First-principles data

CaMg2Pd9 [P4/mmm], In substituting for Mg, 1 in 4
functional: GGA-PBEsol
energy of substitution: 0.08 eV

CuBC4N4 [P-43m], Sn dopant on a B site (SnB), 1 in 4
functional: AM05
net spin magnetic moment per cell: 1 μ_B
largest local spin magnetic moment μ_spin: 0.118 μ_B